{"compound": "one NH3 molecule on free-standing monolayer h-BN with a triangular nine-atom hole (six B and three N) whose 9 rim atoms each carry one H", "system": "at the transition state for passing through", "method": "r2SCAN+rVV10", "longest N-H bond length in the molecule [Å]": 1.018, "pore expansion (mean in-plane displacement of the nearest atoms away from the guest) [angstrom]": 0.05, "largest sheet-atom displacement [angstrom]": 0.38, "deformation energy E_def of the sheet [eV]": 0.06, "total magnetization [Bohr magnetons]": 0.00}